[r2SCAN+rVV10] SiMe3(NHSiMe3) adsorbed on hydroxylated monoclinic HfO2(001), with 7.6 bridging OH per nm², molecularly adsorbed at 0.95 per nm²: deformation energy of the surface = 0.10 eV, deformation energy of the adsorbate = 0.11 eV, interaction energy of the deformed adsorbate and surface = -1.22 eV, nonlocal dispersion term of the adsorption energy = -0.63 eV
[r2SCAN + T-matrix and Boltzmann transport] ZnTe (space group F-43m), In on Zn's site, charge +1, no free-carrier scattering, 1e20 defects/cm³ (remark: this method missed its lab check on dopants that give free carriers; the defect's scattering is probably a little low; the change in the bonds probably reaches beyond the atoms calculated): mean phonon-defect scattering rate from the force-constant change alone (0.5 THz) = 0.014 ns⁻¹, mean phonon-defect scattering rate from the force-constant change alone (1 THz) = 0.39 ns⁻¹, mean phonon-defect scattering rate from the force-constant change alone (1.5 THz) = 6.8 ns⁻¹, mean phonon-defect scattering rate from the force-constant change alone (2 THz) = 8.0 ns⁻¹
[BEEF-vdW on rescaled rev-vdW-DF2 geometries] oxygen interstitial in the subsurface region of Ru(10-11), 1.5 × 10¹⁴ O atoms/cm², most stable position in the 2.15–4.3 Å depth range (remark: the same calculation in rev-vdW-DF2 missed its lab check on pure metals): absorption energy (O taken from gaseous H2O minus H2, negative if exothermic) = 3.55 eV, energy relative to O on the surface = 4.02 eV
[r²SCAN] OsAl (space group Pm-3m, no. 221), sodium diffusion by exchange with a vacancy, on the Os sublattice, in a pair with one Os vacancy (remark: this method missed its lab check; an upper bound): activation energy of diffusion at a fixed vacancy concentration = 2.56 eV
[PBE0-D3(BJ)/SMD//B3LYP-D4 with no outer waters] aqueous conversion of [TiCl3(OH)2(H2O)]²⁻ (distorted octahedral, doublet) to [TiCl3(OH)2]²⁻ (trigonal bipyramidal, doublet), mass-balanced with liquid-phase water (remark: not checked against measurements): standard Gibbs energy change at 25 °C = -14.4 kJ/mol
[transition-state theory on PBEsol with r2SCAN+rVV10's prefactor] Ta monomer at an A step (square microfacet) on Cu(111) (remark: the same calculation in r2SCAN+rVV10 missed its lab check on barriers; the adatom is metastable, as it's lower once it enters or rearranges the surface; functionals disagree on its spin): rate per path of hopping on the terrace (25 °C) = 5.7e+10 s⁻¹
[r2SCAN+rVV10//rev-vdW-DF2] elementary step Ni(CO)4* → Ni(CO)3* + CO* on the Al/Ni termination of NiAl(110) in the presence of 22.4 preadsorbed Ni atoms/nm², periodic surface cell of 0.94 square nanometres (remark: the same calculation in rev-vdW-DF2 missed its lab check on clean surfaces' barriers; may include the slab's own magnetism; the clean surface was searched harder than the layer; the clean surface's value is doubtful): energy of the transition state less that on the clean surface, both relative to the gas = -0.84 eV
[r2SCAN+rVV10] amorphous Ta2O5, reaction Ta-O + HBr → Ta-Br + H-O of one molecule with one Ta-O bond, at one 1.9 Å bond picked for a low transition state and for a low product, with the attacked Ta bonded to 5 O, and the leaving O to 2 Ta at an angle of 147° to the bond (remark: this method missed its lab check on reaction energies; a learned potential made the glass; other bonds change too; the search is unsure in glasses with a metal; the attacked bond doesn't fully break): free energy of reaction (each gas at 1 bar, 25 °C) = 0.20 eV, free energy of reaction (each gas at 1 bar, 400 °C) = 0.81 eV, free energy of reaction (each gas at 1 bar, 900 °C) = 1.59 eV
[HSE06] an As dangling bond (backed by two Ga and one In) near the interface of Al2O3 on In0.5Ga0.5As(110), 1.1 Å into the In0.5Ga0.5As from interface 2, the lower (110) face of In0.5Ga0.5As against Al2O3, total charge 0, reaction: As-H → bare As + H on a nearby anion (remark: one path at one site in one model; an end point may not be fully relaxed; the path dips below its start; not checked against measurements): reaction energy (final less initial state) = 0.06 eV
[HSE06] monoclinic zirconia (space group P2_1/c, no. 14), barium incorporated on the zirconium sublattice: displacement of the Ba atom from the lattice site (charge +2) = 0.69 Å
[transition-state theory on RPBE//r2SCAN+rVV10] α-cristobalite SiO2(101) with 4.9 Si-CH3 per nm², etch step (*O)3Si(CH3) + HF(g) + H2O(g) → (*O)3SiF + CH4(g) + H2O(g) (HF replacing CH3, with H2O as the proton's relay), 1.63 nm² cell (remark: r2SCAN+rVV10 missed its lab check on barriers): log10 of the rate constant of crossing the barrier in s⁻¹ (from the adsorbed state, 25 °C) = -28.5, log10 of the rate constant of crossing the barrier in s⁻¹ (from the adsorbed state, 250 °C) = -11.6
[LC-ωPBE-D3(BJ)/SMD//B3LYP-D4] Si-N cleavage reaction in silicon nitride wet etching by aqueous HF2⁻ (model cluster SiF3-NHSi(NH2)3), microsolvated by 3 extra waters, 1 mol/L etchant, associative route, not the most favorable path found (remark: this method missed its lab check; ωB97M-V's Si-N barriers are far below those from measured etch rates): Gibbs energy barrier at 25 °C (largest rise from the reactants or any minimum reached first) = 54.7 kJ/mol
[r2SCAN + T-matrix and Boltzmann transport] wurtzite zinc oxide, molybdenum incorporated on the zinc sublattice, q = +3, 1 unpaired spin, defect density 1e20 cm⁻³, without phonon-carrier scattering (remark: this method missed its lab check on dopants that give free carriers; the defect's scattering is probably a little low; leaves out scattering by the defect's spin or reorientation; the longest shear waves are probably too slow): mean phonon-defect scattering rate from the force-constant change alone (0.5 THz) = 0.17 ns⁻¹, mean phonon-defect scattering rate from the force-constant change alone (1 THz) = 3.9 ns⁻¹
[LAK with a full core hole on r2SCAN geometries] amorphous In-Zn mixed oxide with a molar In-to-Zn ratio of 2:1, O atom (of a hydroxyl; neighbours Zn at 2.11 Å (which has 4 O), In at 2.35 Å (6 O), In at 2.44 Å (6 O); H at 0.972 Å; 0.97 Å from the defect) at interstitial H (charge +1; as a hydroxyl; nearest metals Zn at 2.4 Å, In at 2.8 Å, In at 2.8 Å, In at 2.9 Å and In at 3.2 Å), broadening = 1 eV, energy calibrated to expt. ZnO peak (remark: not checked against measurements; a learned potential made the glass): peak cross-section of the O K-edge absorption (1st of 3 peaks) = 1.55 Mb, peak cross-section of the O K-edge absorption (2nd of 3 peaks) = 0.70 Mb, peak cross-section of the O K-edge absorption (3rd of 3 peaks) = 0.65 Mb
[r2SCAN+rVV10] HOAc on a clean InAs(110) surface, molecularly adsorbed at 0.64 per nm² (remark: this method missed its lab check): adsorption energy (negative if bound) = -1.03 eV
[r²SCAN] InP (indium phosphide) (space group F-43m, no. 216), Cd_In at the P core of the 30° Shockley partial dislocation, Burgers vector 1/6⟨112⟩, line along ⟨110⟩, glide plane (111), core structure: glide set, with its core atoms paired along the line, one defect per 16.7 Å of line (remark: this method missed its lab check in Si; includes the potential of a charged line, which depends on the cell): binding energy to the dislocation (positive if they attract, Fermi level 0.49 eV above the valence band) = 0.38 eV, binding energy to the dislocation (positive if they attract, Fermi level 0.99 eV above the valence band) = 0.38 eV
[r²SCAN] NbB2 (niobium diboride) (space group P6/mmm, no. 191), antimony incorporated on the niobium sublattice: Bader charge of Sb = 1.11 e, magnetic moment of Sb = 0 μB, relaxation volume = 7.8 Å³, shortest Sb-B distance = 2.49 Å, shortest Sb-Nb distance = 3.13 Å
[r²SCAN] O vacancy close to the Si(001)/HfO2 interface, 1.0 Å into the amorphous HfO2 from interface 2, the lower (001) face of Si against HfO2, total charge 0, reaction: the O vacancy + H2 → 2 H on its cations (remark: one path at one site in one model; the H2 is bound to the site; may include a change elsewhere in the stack; not checked against measurements): forward barrier = 0.06 eV, reverse barrier = 1.33 eV, reaction energy (final less initial state) = -1.27 eV
[rev-vdW-DF2] CH(SiI3)CHCHCHCH ring adsorbed on the silicon-terminated (210) face of HfSi (axes ordered b < c < a) (remark: this method missed its lab check): adsorption energy (negative if bound) = -2.63 eV, formation energy (against HI(g), SiH4(g), CH4(g) and H2(g)) = 1.18 eV
[RPBE//r2SCAN+rVV10] otherwise clean GaAs(110), strained by +1.5% in its plane, reaction CH3* + H* → CH4(g) (recombinative desorption) at two bonded surface atoms (Ga-CH3 and As-H), 1.39 nm² cell (remark: not checked against measurements): reaction energy (to the separated products) = -0.65 eV, reaction energy (to the adsorbed products, before desorption) = -0.51 eV, desorption energy of the gaseous product = -0.13 eV
[RPBE on r2SCAN geometries] TiTaN2 (space group I4_1/amd, no. 141), germanium diffusion by exchange with a vacancy, ordered alloy, substitutional on the N site, paired with a N vacancy (remark: not checked against measurements; activation energies built on it missed their lab check): migration barrier (within the (001) plane) = 2.53 eV, upper bound on the migration barrier (in all three dimensions) = 2.53 eV, top of the highest hop in which the guest moves (above the lowest guest-vacancy pair) = 2.59 eV
[r2SCAN+rVV10//rev-vdW-DF2] atomic I adsorbed on Ni/Si-terminated NiSi(111) precovered with 1.3 iPr-amd per nm², 1.54 nm² cell, iPr-amd: N,N'-diisopropylacetamidinate (remark: the same calculation in rev-vdW-DF2 missed its lab check on clean surfaces; the layer rearranges into a higher form than its reference, and a lower one may exist): adsorption energy (negative if bound) = -2.74 eV
[HISS] interstitial hydrogen close to the interface of o-Hf0.5Zr0.5O2(100) with amorphous Al2O3, 1.4 Å into the amorphous Al2O3 from interface 1, bonded to 1 O at charge +1, bonded to 1 Hf + 1 Zr at charge -1, Fermi level at the VBM of orthorhombic Hf0.5Zr0.5O2, against H2 molecules (remark: one site in one model; the H stays a proton, with its electrons on the stack's own atoms; not checked against measurements): formation energy (charge 0) = 1.64 eV
[harmonic transition-state theory on rev-vdW-DF2] reaction NiCp(NO)* → Ni(Cp)* + NO* on Ni-terminated δ-Ni2Si(100) (axes b < a < c) precovered with 2.9 N(CH3)2 per nm², periodic surface cell of 1.05 square nanometres (remark: this method missed its lab check on clean surfaces' barriers; the layer rearranges into a higher form than its reference, and a lower one may exist; an adsorbate's ring lies on the surface, and has nearly left its metal; the barrier may be too high, as the path starts above the reactants' lowest state; may be too fast, as any rise to the separated fragments isn't counted): log10 of the forward rate constant in s⁻¹ (200 °C) = 6.0, log10 of the forward rate constant in s⁻¹ (300 °C) = 7.2, log10 of the forward rate constant in s⁻¹ (400 °C) = 8.0